First-principles data

DFT (r2SCAN) predicts that oxygen-vacancy–sulfur complex near the interface of an amorphous SiO2 film on amorphous InGaZnO4 (1.3 Å from interface 1 on the amorphous InGaZnO4 side) (remark: one site in one model; shallow levels aren't counted; the passivant doesn't stay bonded at the defect; includes a wider rearrangement of the stack; a more oxidized form may be more stable; its depth differs with its charge) has a stable charge with the Fermi level at the VBM of amorphous InGaZnO4 of 6 e.
hybrid DFT (HSE06) gives a Si dopant on an Al site complexed with a Li dopant on an Al site in wurtzite AlN (charge 0, spin 1/2, about C1 symmetry, nucleus: Al with 4 N at 1.87 to 1.91 Å, 1.89 Å from the atom with the most spin, the lower in isotropic coupling's size of 2 such) a quadrupole coupling eQVzz/h of ²⁷Al of 5.49 MHz, a field-gradient asymmetry η of 0.48, a net spin on the atom (in its Voronoi cell) of -0.003 electrons, a net s spin on the atom (in its PAW sphere) of -0.003 electrons, a net p spin on the atom (in its PAW sphere) of -0.005 electrons and a net d spin on the atom (in its PAW sphere) of 0.003 electrons.
rev-vdW-DF2 predicts that the band of the Ge-Si stretch of SiH3 bonded to Ge (mixed with the motion of the slab's own bonds; one mode per cell) at the reacting site after the step SiH3CH3(g) → SiH3* + CH3* (at the two atoms of one dimer (bare Si and bare Ge)) on Si(001)-(2×1) surface terminated with hydrogen except at the reaction site (cell covering 2.4 square nanometres) (remark: the product may have lower forms; less sure, as it couples to atoms that were held) has a harmonic wavenumber of 344 cm-1.
DFT (r2SCAN) gives Cu on Mg's site in MgO (Fm-3m) (net spin 2 μB at charge +1 and 1 μB at charge 0) (remark: from an extrapolated curve; such barriers missed their lab check, and real ones can be far lower) a classical capture barrier from the configuration-coordinate curves (electron capture at charge +1) of 2.46 eV and a classical capture barrier from the configuration-coordinate curves (hole capture at charge 0) of 0.01 eV.
PBEsol on r²SCAN geometries predicts that vacancy-mediated Sn diffusion in Al3Ru2 (I4/mmm) (starting from Sn_Ru + V_Ru, lowest-energy pair with Sn moved to the Al site) (remark: not checked against measurements; the host rearranges differently round the pair and the lone vacancy) has a solute-vacancy binding energy (positive if they attract) of 0.56 eV.
r²SCAN+rVV10//rev-vdW-DF2 predicts that AlCl4 on η2-CuAl(001) with mixed Al/Cu termination (cell axes ordered b < c < a) (remark: the same calculation in rev-vdW-DF2 missed its lab check; some starts fell apart, so it may be short-lived) has a formation energy (against Al(s), HCl(g) and H2(g)) of -7.00 eV.
harmonic transition-state theory on optB88-vdW//rev-vdW-DF2 gives the reaction N2O* → NO* + N* on Ru(0001) precovered with 3.1 Me-amd per nm² (1.59 nm² cell, Me-amd: N,N'-dimethylacetamidinate) (remark: the same calculation in rev-vdW-DF2 missed its lab check on clean surfaces' barriers) a log10 of the forward rate constant in s⁻¹ (200 °C) of 11.2, a log10 of the forward rate constant in s⁻¹ (300 °C) of 11.5, a log10 of the forward rate constant in s⁻¹ (400 °C) of 11.8 and a log10 of the reaction probability per collision from the gas (300 °C, if the layer doesn't block it) of 0.0.
r²SCAN+rVV10 predicts that PtSSe(S-Pt-Se)/ZrS2 in AbC BcA stacking, PtSSe on top and its atoms listed from the bottom (stacking sequence read from the bottom up, capital letters denote anions, lattice-matched by strain) (remark: not checked against measurements) has a valence band maximum relative to the vacuum above (at 0.25 of the way from Γ to K) of -5.719 eV, a share of the valence band maximum on layer 1 from the bottom of 18 %, a share of the valence band maximum on layer 2 from the bottom of 82 %, a conduction band minimum relative to the vacuum above (at M) of -4.621 eV, a share of the conduction band minimum on layer 1 from the bottom of 99 % and a share of the conduction band minimum on layer 2 from the bottom of 1 %.
rev-vdW-DF2 predicts that an ordered monolayer of C6H6O (R-OH → RO* + ½ H2, R = phenyl) on pristine (111) facet of Ni (coverage 3.85 molecules nm⁻², 2 per surface cell) (remark: this kind of calculation missed its lab check; such tilts were far too large; a ring has leant over, and binds through its carbons) has a mean tilt of the tails from the surface normal of 47.5 degrees.
DD-r²SCAN predicts that Mg on Ti's site in tetragonal SrTiO3 (I4/mcm) (net spin 0 μB at charge 0 and 1 μB at charge -1, in a metastable form at charge -1) (remark: one charge is never the lowest (negative U); one vibration describes it poorly; depends on the cell's size; may include a distortion of the host itself; from an extrapolated curve; such values missed their lab check) has a Huang Rhys factor (charge 0, from the geometry of charge -1) of 61 and a Huang Rhys factor (charge -1, from the geometry of charge 0) of 140.
ωB97M-V//ωB97X-D3(BJ) predicts that the reaction WOCl4 + HN(CH3)2 → WO(N(CH3)2)Cl3 + HCl in the gas phase (remark: this method missed its lab check on transition metals' reaction enthalpies) has a reaction enthalpy at 298 K of -29.6 kJ/mol, a Gibbs energy of reaction at 100 °C and 1 bar of -25.3 kJ/mol, a Gibbs energy of reaction at 200 °C and 1 bar of -23.7 kJ/mol, a Gibbs energy of reaction at 300 °C and 1 bar of -22.2 kJ/mol and a Gibbs energy of reaction at 400 °C and 1 bar of -20.7 kJ/mol.
ωB97M-V/SMD//B3LYP-D4 predicts that the aqueous cleavage of the Ge-H bond of GeH2(GeH3)-H (a cluster model of germanium) by HF with H3O⁺ (3 additional explicit water molecules, 1 M preassociated etchant, direct pathway without adduct formation) (remark: this method missed its lab check) has a Gibbs energy of the reactant complex relative to the separated reactants (25 °C) of 30.1 kJ/mol, a Gibbs energy of the transition state relative to the separated reactants (Ge-F forms, Ge-H breaks and 3 H transfers, 25 °C) of 134.5 kJ/mol and a Gibbs energy of the product complex relative to the separated reactants (25 °C) of 6.5 kJ/mol.
PBEsol on HSE06 geometries predicts that an Y dopant on a Hf site complexed with a Nb dopant on a Hf site in baddeleyite-type HfO2 (charge -1, spin 1/2, about C1 symmetry, nucleus: O with 3 Hf at 2.10 to 2.28 Å and 1 Nb at 2.22 Å, 2.22 Å from the atom with the most spin) has an isotropic ¹⁷O hyperfine coupling a of 0.96 MHz, an axial ¹⁷O hyperfine coupling b (A∥ = a + 2b) of -3.42 MHz and a net spin on the atom (in its Voronoi cell) of 0.034 electrons.
r²SCAN+rVV10 gives the reaction O-Cu(dmap)* + H2 → O-CuH* + Hdmap (co-reactant's ligand exchange; following O-H* + Cu(dmap)2 → O-Cu(dmap)* + Hdmap; the grafted Cu is bonded to one O and one OH of the surface; dmap = 1-dimethylamino-2-propoxo) on α-cristobalite SiO2(101) with single silanols (one OH per surface Si) at 4.9 per nm² (cell cross-section 1.63 nm² parallel to the surface) (remark: this method missed its lab check on barriers; the reference surface relaxed to a lower form) an activation barrier (from the adsorbed state) of 1.20 eV, a transition-state energy (relative to the separated reactants) of 1.14 eV, a reverse barrier (from the adsorbed products) of 0.75 eV and an overall barrier (largest rise from any state to a later one, desorption included) of 2.06 eV.
DFT (r2SCAN) gives a Ge dopant on a Si site complexed with a F dopant on a C site in 4H-SiC (P6_3mc) (4H, q = +1, sites: C (4 Si at 1.89 Å) and Si (4 C at 1.89–1.90 Å)) (remark: such values missed their lab check) an initial-state Si 2p binding-energy shift from the perfect crystal (one atom 4.1 Å from the defect's centre) of 0.46 eV and an initial-state Si 2p binding-energy shift from the perfect crystal (one atom 4.8 Å from the defect's centre) of 0.53 eV.
rev-vdW-DF2 on r²SCAN+rVV10 geometries gives one He atom in WO3 (amorphous) (guest in the most stable position of one cell, its centre 3.6 Å from the nearest atom of the empty glass, nearest guest–host pair He–O at 3.58 Å) (remark: not checked against measurements; a learned potential made the glass; bonds of the glass change; its cells are open ones, with large voids; counted from a lower form of the glass) a solution energy (from the free gas, negative if bound) of -0.02 eV.